Calculated properties

amorphous Ga-Zn-O with Ga:Zn = 1:1, Ga atom (neighbours O at 1.86, 1.90 and 1.91 Å; H at 1.56 Å; nearest metal Ga at 2.93 Å; 1.56 Å from the defect) at an O vacancy holding one H (charge -1; as H on metal; the missing O was bonded to 1 Ga and 3 Zn; nearest metals Ga at 1.8 Å, Zn at 2.6 Å, Zn at 2.6 Å, Zn at 2.7 Å and Ga at 2.8 Å) by r2SCAN ΔSCF (remark: not checked against measurements; a learned potential made the glass; metals trap two of the electrons; includes a lasting rearrangement of the glass; without the cell's charged background, about 0.2 eV higher per unit of positive charge) -> core-level Ga 2p binding-energy shift (relative to its element's mean in the defect-free film) 0.54 eV
non-crystalline In–Ga–Zn oxide with [In]:[Ga]:[Zn] = 10:1:1, Ga atom (with a share of the trapped electrons; neighbours O at 1.84, 1.86 and 1.94 Å; nearest metal In at 2.76 Å; 1.69 Å from the defect) at an O vacancy (charge 0; the missing O was bonded to 2 In, 1 Ga and 1 Zn; nearest metals In at 1.4 Å, Ga at 1.7 Å, In at 2.5 Å, Zn at 2.6 Å and In at 3.5 Å) by r2SCAN ΔSCF (remark: not checked against measurements; a learned potential made the glass) -> core-level Ga 2p binding-energy shift (relative to its element's mean in the defect-free film) -0.61 eV
zinc-blende GaSb (F-43m), Ga on Sb's site next to Te on Sb's site, charge -1, atom: Ga with 4 Ga at 2.42 to 2.43 Å, part of the defect by r2SCAN ΔSCF (remark: such values missed their lab check, which had only other elements; one k-point can split like atoms by about 0.3 eV) -> core-level Ga 2p binding-energy shift (relative to the perfect crystal) -1.45 eV, initial-state part of the Ga 2p shift (relative to the perfect crystal) -1.24 eV, final-state (screening) part of the Ga 2p shift (relative to the perfect crystal) -0.21 eV
non-crystalline In–Ga–Zn oxide with [In]:[Ga]:[Zn] = 2:3:1, Ga atom (neighbours O at 1.91, 1.92 and 2.04 Å; H at 1.53 Å; nearest metal Ga at 3.15 Å; 1.53 Å from the defect) at an O vacancy with one H 2.5 Å away (charge -1; as H on metal; the missing O was bonded to 2 Ga and 1 Zn; the metals nearest to the vacant site are Ga at 1.4 Å, Zn at 1.6 Å, Ga at 2.9 Å, Ga at 3.4 Å and Zn at 3.4 Å) by LAK ΔSCF on r2SCAN geometries (remark: not checked against measurements; a learned potential made the glass; metals trap two of the electrons, and in HSE06 such forms are almost never as stable as charge +1; without the cell's charged background, about 0.2 eV higher per unit of positive charge) -> core-level Ga 2p binding-energy shift (relative to its element's mean in the defect-free film) 0.26 eV
non-crystalline In–Ga–Zn oxide with [In]:[Ga]:[Zn] = 1:4:1, Ga atom (neighbours O at 1.89, 1.91, 1.99 and 2.06 Å; H at 1.58 Å; nearest metal In at 2.99 Å; 1.58 Å from the defect) at an O vacancy holding one H (charge -1; as H on metal; the missing O was bonded to 2 Ga; nearest metals Ga at 1.9 Å, Ga at 2.3 Å, Zn at 2.6 Å, Ga at 2.9 Å and Zn at 3.0 Å) by r2SCAN ΔSCF (remark: not checked against measurements; a learned potential made the glass; metals trap two of the electrons, and in HSE06 such forms are almost never as stable as charge +1; without the cell's charged background, about 0.2 eV higher per unit of positive charge) -> core-level Ga 2p binding-energy shift (relative to its element's mean in the defect-free film) -0.15 eV
amorphous Ga$_2$O$_3$, Ga atom (with a share of the trapped electrons; neighbours O at 1.88, 1.90, 2.06 and 2.08 Å; nearest metal Ga at 2.41 Å; 3.46 Å from the defect) at interstitial H (charge -1; as a hydroxyl; nearest metals Ga at 2.4 Å, Ga at 2.6 Å, Ga at 2.6 Å, Ga at 2.7 Å and Ga at 2.8 Å) by r2SCAN ΔSCF (remark: not checked against measurements; a learned potential made the glass; metals trap two of the electrons; includes a lasting rearrangement of the glass; without the cell's charged background, about 0.2 eV higher per unit of positive charge) -> core-level Ga 2p binding-energy shift (relative to its element's mean in the defect-free film) -0.69 eV
amorphous In-Ga-O with In:Ga = 1:5, Ga atom (with a share of the trapped electrons; neighbours O at 1.89, 1.95 and 1.97 Å; nearest metal Ga at 2.52 Å; 1.97 Å from the defect) at an O vacancy holding one H (charge -1; as H on metal; the missing O was bonded to 1 In and 2 Ga; nearest metals Ga at 1.3 Å, Ga at 2.0 Å, In at 2.2 Å, Ga at 3.5 Å and Ga at 3.6 Å) by r2SCAN ΔSCF (remark: not checked against measurements; a learned potential made the glass; metals trap two of the electrons, and in HSE06 such forms are almost never as stable as charge +1; without the cell's charged background, about 0.2 eV higher per unit of positive charge) -> core-level Ga 2p binding-energy shift (relative to its element's mean in the defect-free film) -1.17 eV
wurtzite gallium nitride (#186), K-on-Ga substitution, charge -2, atom: Ga with 4 N at 1.86 to 1.98 Å, 3.2 Å from the defect by PBEsol ΔSCF on r2SCAN geometries (remark: such values missed their lab check, which had only other elements) -> core-level Ga 2p binding-energy shift (relative to the perfect crystal) -0.94 eV
polar-oriented Al$_{0.25}$Ga$_{0.75}$N with Si$_3$N$_4$ overlayers, Ga atom (bonded to 3 N at 1.88 to 1.89 Å; 0.0 Å from the defect's centre; 1.1 Å into the Al0.25Ga0.75N from the interface at the metal face (0001) of Al0.25Ga0.75N) at a Ga dangling bond (backed by three N) (charge +1; 1.1 Å into the Al0.25Ga0.75N from the interface at the metal face (0001) of Al0.25Ga0.75N) in a stack by r2SCAN ΔSCF on HSE06 geometries (remark: atoms' shifts narrowly missed their lab check; one small model of the interface) -> core-level Ga 2p binding-energy shift (relative to the mean line inside the Al0.25Ga0.75N without the defect) 1.24 eV
non-crystalline In–Ga–Zn oxide with [In]:[Ga]:[Zn] = 1:2:1, Ga atom (with a share of the trapped electrons; neighbours O at 1.93, 1.94, 1.97 and 2.06 Å; nearest metal In at 2.72 Å; 1.79 Å from the defect) at an O vacancy with one H 3.3 Å away (charge -1; as H on metal; the missing O was bonded to 2 Ga and 1 Zn; the metals nearest to the vacant site are In at 1.5 Å, Ga at 1.8 Å, Zn at 2.1 Å, In at 3.2 Å and Ga at 3.3 Å) by HSE06 ΔSCF on r2SCAN geometries (remark: not checked against measurements; a learned potential made the glass; metals trap two of the electrons, and in HSE06 such forms are almost never as stable as charge +1; without the cell's charged background, about 0.2 eV higher per unit of positive charge) -> core-level Ga 2p binding-energy shift (relative to its element's mean in the defect-free film) -0.61 eV
amorphous Ga-Zn oxide (Ga:Zn = 5:1), Ga atom (neighbours O at 1.83, 1.86 and 1.88 Å; H at 1.56 Å; nearest metal Ga at 3.19 Å; 1.56 Å from the defect) at an O vacancy holding one H (charge +1; as H on metal; the missing O was bonded to 3 Ga; nearest metals Ga at 1.7 Å, Ga at 2.3 Å, Ga at 2.5 Å, Ga at 2.9 Å and Ga at 3.3 Å) by r2SCAN ΔSCF (remark: not checked against measurements; a learned potential made the glass; without the cell's charged background, about 0.2 eV higher per unit of positive charge) -> core-level Ga 2p binding-energy shift (relative to its element's mean in the defect-free film) -0.62 eV
SiO$_2$ on InGaZnO$_4$ (both amorphous), Ga atom (bonded to 3 O at 1.86 to 1.91 Å and 1 N at 1.87 Å; bonded to the added N; 2.6 Å into the amorphous InGaZnO4 from the interface) at an O vacancy with added N (charge -1; 1.3 Å into the amorphous InGaZnO4 from the interface) in a stack by HSE06 ΔSCF (remark: atoms' shifts narrowly missed their lab check; one small model of the interface) -> core-level Ga 2p binding-energy shift (relative to the mean line inside the amorphous InGaZnO4 without the defect) -0.87 eV